Computed values

SevenNet-0 (machine-learned potential) gives LuCu₆O₈ in Fm3̄m a Hill-averaged shear modulus GH of 37.26 GPa, a modulus of elasticity (Hill average) of 102.0 GPa, an elastic stiffness constant C11 of 173.5 GPa, an elastic stiffness constant C12 of 108.3 GPa, an elastic stiffness constant C44 of 40.76 GPa and a Voigt-Reuss-Hill Poisson ratio ν_VRH of 0.369.
PET-OMat-S (machine-learned potential) gives GdY2Ag3In3 in Amm2 a Hill-averaged shear modulus GH of 27.26 GPa, a modulus of elasticity (Hill average) of 72.05 GPa, a max. Γ phonon freq. (computed cell) of 145.6 cm^-1, a GdAgIn–YAgIn mixing energy (P6̄2m endmembers as reference) of 5.497 meV atom⁻¹, a Voigt-Reuss-Hill Poisson ratio ν_VRH of 0.322 and a vL (polycrystal) of 3.652 km s⁻¹.
SevenNet-0 (machine-learned potential) gives Sc2TaNbPd12 in I4/mmm a Hill-averaged shear modulus GH of 43.02 GPa, a modulus of elasticity (Hill average) of 118.5 GPa, a max. Γ phonon freq. (computed cell) of 191.6 cm^-1, a ScNbPd₆–ScTaPd₆ mixing energy (P4/mmm endmembers as reference) of -0.887 meV atom⁻¹, a Voigt-Reuss-Hill Poisson ratio ν_VRH of 0.377 and a vL (polycrystal) of 4.497 km s⁻¹.
PET-MAD-S 1.6 (machine-learned potential) gives In12C2P3N in P1 a Hill-averaged shear modulus GH of 20.34 GPa, a modulus of elasticity (Hill average) of 54.57 GPa, a max. Γ phonon freq. (computed cell) of 436.0 cm^-1, an In₆CN₂–In₆CP₂ mixing energy (C2/m endmembers as reference) of 14.10 meV atom⁻¹, a Voigt-Reuss-Hill Poisson ratio ν_VRH of 0.341 and a vL (polycrystal) of 3.550 km s⁻¹.